According to r²SCAN on HSE06 geometries, a vacancy of N in wurtzite GaN in P63mc (charge +2, spin 1/2, about C3v symmetry, nucleus: Ga with 3 N at 1.89 to 1.90 Å, with the most spin, mean of 3 alike) (remark: this charge is never the stable one; the isotropic part lacks core polarization; in a test radical the isotropic part was over 25% off the all-electron value) has an isotropic hf interaction constant a of ⁶⁹Ga of 79.6 MHz and a Ga-69 dipolar hyperfine constant A_dip (A∥ = A_iso + 2A_dip) of 27.8 MHz.
According to DD-PBE0 on HSE06 geometries, a nitrogen interstitial defect in β-Ga₂O₃ in No. 12 (charge +2, spin 1/2, about C1 symmetry, nucleus: Ga with 6 O at 1.91 to 2.17 Å, 3.28 Å from the atom with the most spin) (remark: the isotropic part lacks core polarization) has an isotropic hf interaction constant a of ⁶⁹Ga of 28.7 MHz and a Ga-69 dipolar hyperfine constant A_dip (A∥ = A_iso + 2A_dip) of 3.36 MHz.
According to HSE06 hybrid DFT, a carbon interstitial defect in GaAs (charge 0, spin 1, about Cs symmetry, nucleus: Ga with 1 C at 1.97 Å and 3 As at 2.43 to 2.54 Å, 1.97 Å from the atom with the most spin, the lower in isotropic coupling's size of 2 such) (remark: the isotropic part lacks core polarization) has an isotropic hf interaction constant a of ⁶⁹Ga of 73.2 MHz and a Ga-69 dipolar hyperfine constant A_dip (A∥ = A_iso + 2A_dip) of 3.97 MHz.
At the HSE06 hybrid DFT level, a vacant phosphorus site in GaP (charge +2, spin 1/2, about C3v symmetry, nucleus: Ga with 4 P at 2.35 to 2.39 Å, 3.66 Å from the atom with the most spin, mean of 3 alike) (remark: this charge is never the stable one; the isotropic part lacks core polarization) shows an isotropic hf interaction constant a of ⁶⁹Ga of 13.9 MHz and a Ga-69 dipolar hyperfine constant A_dip (A∥ = A_iso + 2A_dip) of 1.45 MHz.
At the PBEsol on HSE06 geometries level, the vacancy–tungsten complex (Va(Ga)–W(In)) in monoclinic ZnGaInO₄ in No. 10 (Ga and Zn ordered in rows, charge +1, spin 1/2, on the In site with 6 O at a mean 2.19 Å, about C1 symmetry, nucleus: Ga with 5 O at 1.81 to 2.15 Å, 2.15 Å from the atom with the most spin) (remark: not fully relaxed; the isotropic part lacks core polarization) shows an isotropic hf interaction constant a of ⁶⁹Ga of -44.5 MHz and a Ga-69 dipolar hyperfine constant A_dip (A∥ = A_iso + 2A_dip) of 0.42 MHz.